Computed values

- trigonal WPtSe4 (P312): r2SCAN+rVV10 density ρ 8.65 g/cm³, ΔE vs. competing phases 24 meV per atom, E_coh per atom 4.73 eV atom⁻¹
- hexagonal Mo3As5 (P-6m2): r2SCAN+rVV10 density ρ 7.76 g/cm³, ΔE vs. competing phases 230 meV per atom, E_coh per atom 4.24 eV atom⁻¹, total DOS at the Fermi energy 0.67 per eV per atom
- orthorhombic Au5Ti2As2 (Cmcm): r2SCAN+rVV10 density ρ 13.07 g/cm³, ΔE vs. competing phases 46 meV per atom, E_coh per atom 4.33 eV atom⁻¹, total DOS at the Fermi energy 0.50 per eV per atom
- cubic Nb4P3 (I-43d): r²SCAN density ρ 7.03 g/cm³, ΔE vs. competing phases 132 meV per atom, E_coh per atom 6.03 eV atom⁻¹, total DOS at the Fermi energy 0.45 per eV per atom
- rhombohedral Hf3GeC2 (R-3m): r²SCAN density ρ 11.87 g/cm³, ΔE vs. competing phases 13 meV per atom, E_coh per atom 7.34 eV atom⁻¹, total DOS at the Fermi energy 0.28 per eV per atom
- triclinic YLa5Ge4 (P1): r²SCAN density ρ 5.98 g/cm³, ΔE vs. competing phases 41 meV per atom, E_coh per atom 4.81 eV atom⁻¹, total DOS at the Fermi energy 0.19 per eV per atom
- triclinic ZrCu4O4 (P-1): r²SCAN density ρ 6.84 g/cm³, ΔE vs. competing phases 68 meV per atom, E_coh per atom 5.15 eV atom⁻¹, total DOS at the Fermi energy 0.12 per eV per atom
- Ti4OsCu (Cmmm): HSE06+D3 density ρ 8.61 g/cm³
- C6N4Se2Cl2 (P42/m): r2SCAN+D4 density ρ 2.40 g/cm³, ΔE vs. competing phases 403 meV per atom
- Li2Cr3Si3 (P63/mcm): r²SCAN density ρ 4.08 g/cm³, E_coh per atom 3.53 eV atom⁻¹, total DOS at the Fermi energy 0.343 per eV per atom
- monoclinic BiBaSbSe2 (Pm): r²SCAN density ρ 6.02 g/cm³, ΔE vs. competing phases 43 meV per atom, E_coh per atom 3.46 eV atom⁻¹, total DOS at the Fermi energy 0.06 per eV per atom
- orthorhombic V3BaNS4 (Pmmn): r²SCAN density ρ 4.23 g/cm³, ΔE vs. competing phases 67 meV per atom, E_coh per atom 5.11 eV atom⁻¹
- tetragonal Cu4Y2As5 (I4/mmm), nonmagnetic calculation: r2SCAN+rVV10 density ρ 6.94 g/cm³, E_coh per atom 4.36 eV atom⁻¹, total DOS at the Fermi energy 0.247 per eV per atom
- hexagonal Os5Re4B (P-6m2): r²SCAN density ρ 20.97 g/cm³, ΔE vs. competing phases 28 meV per atom, E_coh per atom 7.72 eV atom⁻¹, total DOS at the Fermi energy 0.54 per eV per atom
- monoclinic AuBiCeCaO6 (Pm): r²SCAN density ρ 7.90 g/cm³, ΔE vs. competing phases 63 meV per atom, E_coh per atom 5.02 eV atom⁻¹
- orthorhombic ZrO2 (Pnma), nonmagnetic calculation: r2SCAN+rVV10 density ρ 5.83 g/cm³, E_coh per atom 7.67 eV atom⁻¹ [expt.: ZrO2 (phase not stated): density = 5.76 g/cm³, cohesive energy = 7.573 eV per atom (heats of formation)]
- monoclinic NiSrC (C2/m): r²SCAN density ρ 4.81 g/cm³, ΔE vs. competing phases 40 meV per atom, E_coh per atom 4.80 eV atom⁻¹, total DOS at the Fermi energy 0.32 per eV per atom
- tetragonal Mn6WSc2 (I4_1/amd): GGA-PBEsol density ρ 8.63 g/cm³, ΔE vs. competing phases 48 meV per atom, total DOS at the Fermi energy 1.11 per eV per atom
- orthorhombic Cu2Bi2O5 (Pcc2): r2SCAN+rVV10 density ρ 8.58 g/cm³, ΔE vs. competing phases 45 meV per atom, E_coh per atom 4.15 eV atom⁻¹
- monoclinic Mo3InN5 (C2/m): r²SCAN density ρ 5.75 g/cm³, ΔE vs. competing phases 101 meV per atom, E_coh per atom 5.16 eV atom⁻¹, total DOS at the Fermi energy 0.19 per eV per atom
- triclinic Li5Fe4SiO16P3 (P1): r2SCAN+U density ρ 3.13 g/cm³, ΔE vs. competing phases 66 meV per atom
- trigonal IrScFeCuO5 (P3m1): r²SCAN density ρ 6.88 g/cm³, E_coh per atom 5.53 eV atom⁻¹
- tetragonal CoNiCa2N2 (P4_2/mnm): r²SCAN density ρ 4.25 g/cm³, ΔE vs. competing phases 9 meV per atom, E_coh per atom 4.58 eV atom⁻¹, total DOS at the Fermi energy 0.23 per eV per atom
- Zn3TeSe2O4 (P21/c): r2SCAN+rVV10 density ρ 5.57 g/cm³, ΔE vs. competing phases 38 meV per atom, E_coh per atom 3.58 eV atom⁻¹
- Pt2Au2IrO5 (Pmn21): r²SCAN density ρ 13.95 g/cm³, ΔE vs. competing phases 88 meV per atom, E_coh per atom 4.44 eV atom⁻¹
- rhombohedral CrB2 (R-3m): r²SCAN density ρ 5.25 g/cm³, ΔE vs. competing phases 13 meV per atom, E_coh per atom 5.63 eV atom⁻¹, total DOS at the Fermi energy 0.31 per eV per atom [expt.: CrB2 (P6/mmm): density = 5.15 g/cm³]
- LaCrNbO7 (P-1), no spin: r2SCAN+rVV10 density ρ 4.66 g/cm³, E_coh per atom 6.27 eV atom⁻¹
- monoclinic NbSnO3 (C2/c): r2SCAN+rVV10 density ρ 5.96 g/cm³, ΔE vs. competing phases 117 meV per atom, E_coh per atom 6.01 eV atom⁻¹, total DOS at the Fermi energy 0.09 per eV per atom
- SrCoMnN2 (C2/m): r²SCAN density ρ 4.86 g/cm³, ΔE vs. competing phases 238 meV per atom, E_coh per atom 4.30 eV atom⁻¹
- orthorhombic CuLa3O5 (Pnma): r²SCAN density ρ 5.91 g/cm³, ΔE vs. competing phases 30 meV per atom, E_coh per atom 6.46 eV atom⁻¹
- tetragonal SnHgK2Te4 (I-42m): r2SCAN+rVV10 density ρ 5.58 g/cm³, ΔE vs. competing phases -24 meV per atom, E_coh per atom 2.70 eV atom⁻¹
- tetragonal CaGeO3 (I4_1/a): r²SCAN density ρ 4.41 g/cm³, ΔE vs. competing phases -9 meV per atom, E_coh per atom 5.43 eV atom⁻¹ [expt.: density = 4.44 g/cm³ (garnet)]